DFT results

| compound | space group | theory | result |
|---|---|---|---|
| cubic MnPd$_7$ | Fm$\bar{3}$m, No. 225 | DFT-r2SCAN | permittivity at 633 nm (ε1) -13; permittivity at 633 nm (ε2) 15 |
| monoclinic ZrPd$_8$Ga$_2$ | C2/m, No. 12 | DFT-r2SCAN | resistivity times mean free path along worst axis 20.7 ×10⁻¹⁶ Ω m² |
| Sc2Sn | P63/mmc | DFT-r2SCAN | site moments (Sn) -0.09 μB |
| monoclinic Ba$_8$RhPt$_2$Au | P2/m, No. 10 | DFT-r2SCAN | elastic constant (C44) 10.5 GPa; elastic constant (C55) 14.4 GPa; elastic constant (C66) 9.9 GPa; elastic constant (C15) 0.5 GPa; elastic constant (C25) 0.6 GPa; elastic constant (C35) 0.6 GPa |
| monoclinic La$_4$IrAu | P2$_1$/m, No. 11 | DFT-r2SCAN | volume 30.6 Å³/atom |
| triclinic SrAg$_2$SiSe$_3$S | P1, No. 1 | r2SCAN+rVV10 shifted to the HSE06 gap | theoretical onset above band gap 1.36 eV; onset of direct absorption at 10 per μm 3.17 eV; direct absorption at 589 nm 0.28 per μm; efficiency of an ideal solar cell 0.5 μm thick by direct absorption 7.3 % |
| monoclinic BaBe$_2$(BO$_3$)$_2$ | C2/c, No. 15 | DFT-r2SCAN | distance to the next valence band 0.00 eV |
| tetragonal MgMnRu$_2$C | P4/mmm, No. 123 | r2SCAN with spin–orbit coupling | magnetic anisotropy constant 2.21 MJ/m³; magnetic anisotropy energy 0.89 meV per magnetic atom |